Calculated properties

Formula & Symmetry & Theory & Result \\
\hline
C12H6O4S2 & P21/c, no. 14 & r²SCAN+rVV10 shifted to the HSE06 gap & direct absorption edge (α = 1 μm⁻¹) 3.14 eV; calculated optical absorption onset relative to E_g 0.10 eV; direct absorption edge (α = 10 μm⁻¹) 3.21 eV; 589 nm absorption coefficient due to k-conserving transitions 0.00 per μm; ideal solar cell efficiency for a 0.5 μm thick absorber with direct absorption only 3.0 % \\
Y4Ni3Pt & Pm, no. 6 & r2SCAN & elastic constant C44 27.3 GPa; elastic constant C55 30.0 GPa; elastic constant C66 38.1 GPa; elastic constant C15 -3.7 GPa; elastic constant C25 0.9 GPa; elastic constant C35 -0.5 GPa \\